First-principles data

We ran RPBE on diffusion of tungsten along the Σ3 (111)[11̄0] symmetrical tilt grain boundary in face-centered cubic iridium (remark: the same calculation in r2SCAN missed its lab check) and found that its migration energy of the substitutional tungsten–iridium vacancy complex along [11̄0] is 2.76 eV and its migration energy of the substitutional tungsten–iridium vacancy complex along [112̄] is 2.76 eV.